NbMo (R-3m) was studied in PBE, where its density of states N(E) averaged over approximately EF ± 0.2 eV equals 0.861 states/eV per atom and its mean Fermi velocity ⟨vF⟩ equals 6.036 10⁵ m/s.
Within PBEsol, an ultrathin sheet of VWS2Se2 (+4% in-plane uniaxial strain perpendicular to the shortest lattice vector, other dimensions fixed) is found to have a density of states N(E) averaged over approximately EF ± 0.2 eV of 0.540 states/eV per atom, an elastic strain energy of 15.97 meV/atom and a 2D uniaxial stress σ (positive in tension) of 4.238 N/m.
MnFeCoNi5 (Pmm2) (+3.6% biaxial strain in the (001) plane) was studied in WC, where its density of states N(E) averaged over approximately EF ± 0.2 eV equals 0.780 states/eV per atom, its spin polarization near EF equals -25.75 % and its maximum site-projected spin moment equals 3.087 μ_B.
Within PBEsol, MoW3 (P2/m) (on the lattice of TaW3) is found to have a density of states N(E) averaged over approximately EF ± 0.2 eV of 0.497 states/eV per atom and a mean Fermi velocity ⟨vF⟩ of 7.030 10⁵ m/s.
Within AM05, CoCuSi4 (No. 166) (8 GPa) is found to have a density of states N(E) averaged over approximately EF ± 0.2 eV of 0.262 states/eV per atom.
Within PBE, AgBi2 (No. 166) is found to have a density of states N(E) averaged over approximately EF ± 0.2 eV of 0.485 states/eV per atom, a direction-averaged Drude plasma frequency of 7.824 eV, an ωp (basal plane) of 8.461 eV, a Drude plasma frequency for light polarized along c of 6.364 eV, a direction-averaged ρλ of 9.409 10⁻¹⁶ Ω m² and a resistivity–mean free path product in the basal plane of 8.259 10⁻¹⁶ Ω m².
K6CTe (No. 187) (in the K6CSe lattice) was studied in r²SCAN (remark: doubtful), where its density of states N(E) averaged over approximately EF ± 0.2 eV equals 0.326 states/eV per atom.
Cu2TlSe2 (I4/mmm) (+3% uniaxial strain along [100]) was studied in PBE, where its density of states N(E) averaged over approximately EF ± 0.2 eV equals 0.537 states/eV per atom, its elastic strain energy equals 3.024 meV/atom and its σ (uniaxial, tension positive) equals 1.638 GPa.